Computed values

[TASK] Cu2MgSiSe4 [I-42m, No. 121]: computed energy difference ΔE_g between the smallest direct and fundamental band gaps in TASK = 0.00 eV
[TASK] ScInS3 [C2/m, No. 12]: computed energy difference ΔE_g between the smallest direct and fundamental band gaps in TASK = 0.30 eV
[TASK] ordered Mg0.75Zn0.25S [P-43m, No. 215]: computed energy difference ΔE_g between the smallest direct and fundamental band gaps in TASK = 0.00 eV
[TASK] potassium dititanate [C2/m, No. 12]: computed energy difference ΔE_g between the smallest direct and fundamental band gaps in TASK = 0.01 eV
[TASK] Cu2AlBO4 [I-4]: computed energy difference ΔE_g between the smallest direct and fundamental band gaps in TASK = 0.11 eV
[TASK] Ag2BeSiSe4 [I-4]: computed energy difference ΔE_g between the smallest direct and fundamental band gaps in TASK = 0.00 eV
[TASK] scheelite-type barium tungstate [I4_1/a, No. 88]: computed energy difference ΔE_g between the smallest direct and fundamental band gaps in TASK = 0.00 eV
[TASK] lithium metavanadate [P-1, No. 2]: computed energy difference ΔE_g between the smallest direct and fundamental band gaps in TASK = 0.02 eV
[TASK] Ba5Si2N6 [P2_12_12_1, No. 19]: computed energy difference ΔE_g between the smallest direct and fundamental band gaps in TASK = 0.07 eV
[TASK] ScAl2CON [P6_3mc, No. 186]: computed energy difference ΔE_g between the smallest direct and fundamental band gaps in TASK = 1.25 eV
[TASK] Cu2GaBS4 [I-4]: computed energy difference ΔE_g between the smallest direct and fundamental band gaps in TASK = 0.11 eV
[TASK] K2NiF4-type strontium orthotitanate: computed energy difference ΔE_g between the smallest direct and fundamental band gaps in TASK = 0.14 eV